PBEsol gives the non-close-packed step running along [11-2] on the (111) surface of Co (Fm-3m) (unreconstructed, one layer high, from the vicinal (354) surface with terraces 9.8 Å wide, for the Co atom with 10 neighbours within 2.94 Å) a displacement Δz from the ideal bulk site along the outward normal of the vicinal surface of 0.03 Å, a mean bond strain with respect to the bulk crystal of -0.2 %, a centre of the occupied d band (εd − EF) of -2.12 eV and a magnetic moment on the atom of 1.67 Bohr magnetons.
PBEsol predicts that the step edge parallel to [001] between (110) terraces of Rh (Fm-3m) (unreconstructed, one layer high, from the vicinal (650) surface with terraces 14.7 Å wide, for the Rh atom with 9 neighbours within 3.20 Å) has a displacement Δz from the ideal bulk site along the outward normal of the vicinal surface of -0.04 Å, a mean bond strain with respect to the bulk crystal of -0.9 % and a centre of the occupied d band (εd − EF) of -2.63 eV.